DFT results

Task: estimate the PBEsol result for Sr5BaO6 (space group C2/m, #12) (remark: doubtful: two programs disagree under PBEsol).
Answer: orientation-averaged phonon thermal conductivity at 300 K 4.176 W m⁻¹ K⁻¹ and direction-averaged lattice contribution to the thermal conductivity at 300 K with every element isotopically pure 4.182 W m⁻¹ K⁻¹

Task: estimate the PET-MAD-S 1.6+D3(BJ) (machine-learned potential) result for In3GaN4 (space group P-43m, #215).
Answer: orientation-averaged phonon thermal conductivity at 300 K 72.23 W m⁻¹ K⁻¹ and direction-averaged lattice contribution to the thermal conductivity at 300 K with every element isotopically pure 73.56 W m⁻¹ K⁻¹

Task: estimate the PET-OMAD-S (machine-learned potential) result for Ga3AlPAs3 (space group Pmm2, #25).
Answer: orientation-averaged phonon thermal conductivity at 300 K 21.63 W m⁻¹ K⁻¹ and direction-averaged lattice contribution to the thermal conductivity at 300 K with every element isotopically pure 21.90 W m⁻¹ K⁻¹

Task: estimate the r2SCAN result for LiBaBi (space group P4/nmm, #129).
Answer: orientation-averaged phonon thermal conductivity at 300 K 2.568 W m⁻¹ K⁻¹, κ_lat ⊥ c at 300 K 2.988 W m⁻¹ K⁻¹, κL along the c axis at 300 K 1.728 W m⁻¹ K⁻¹ and direction-averaged lattice contribution to the thermal conductivity at 300 K with every element isotopically pure 2.597 W m⁻¹ K⁻¹

Q: What does PBEsol give for sphalerite zinc telluride?
A: The orientation-averaged phonon thermal conductivity at 300 K is 22.67 W m⁻¹ K⁻¹ and the direction-averaged lattice contribution to the thermal conductivity at 300 K with every element isotopically pure is 23.94 W m⁻¹ K⁻¹.
As measured, it has a thermal conductivity of 0.18 W/(cm K), or 18 W/(m K) (300 K, lattice part).

Q: What does PBEsol give for Hg5SeTe4 (space group I-4m2, #119) (remark: doubtful: two programs disagree under PBEsol)?
A: The orientation-averaged phonon thermal conductivity at 300 K is 0.817 W m⁻¹ K⁻¹, the κ_lat ⊥ c at 300 K is 0.862 W m⁻¹ K⁻¹ and the direction-averaged lattice contribution to the thermal conductivity at 300 K with every element isotopically pure is 0.819 W m⁻¹ K⁻¹.
Measurements on HgTe0.8Se0.2 (alloy, zincblende, F-43m) find a thermal conductivity of 0.66 W/(m K) (polycrystal, 293 K, lattice part).

Q: What does r2SCAN give for Mg3Zn2O5 (space group R-3m, #166) (+1.6% biaxial strain in the (0001) plane)?
A: The orientation-averaged phonon thermal conductivity at 300 K is 8.649 W m⁻¹ K⁻¹, the κ_lat ⊥ c at 300 K is 9.994 W m⁻¹ K⁻¹, the κL along the c axis at 300 K is 5.959 W m⁻¹ K⁻¹ and the direction-averaged lattice contribution to the thermal conductivity at 300 K with every element isotopically pure is 8.846 W m⁻¹ K⁻¹.

Q: What does PET-OMat-S (machine-learned potential) give for Mg6ZnO7 (space group R-3m, #166) (at 4 GPa)?
A: The orientation-averaged phonon thermal conductivity at 300 K is 14.51 W m⁻¹ K⁻¹, the κ_lat ⊥ c at 300 K is 17.13 W m⁻¹ K⁻¹, the κL along the c axis at 300 K is 9.264 W m⁻¹ K⁻¹ and the direction-averaged lattice contribution to the thermal conductivity at 300 K with every element isotopically pure is 15.37 W m⁻¹ K⁻¹.